First-principles data

| Compound | System | Method | Remark | ΔE from the separated reactants to the product [eV] |
|---|---|---|---|---|
| fluorinated bixbyite In2O3(111), with 10.1 F per nm² | etch step HBr(g) → Br (on 1 In) + H (on 1 O) (HBr splitting its H-Br bond, starting over In and O), 1.78 nm² cell | RPBE//r2SCAN+rVV10 | not checked against measurements; the surface has many forms, and lower ones may exist | -0.33 |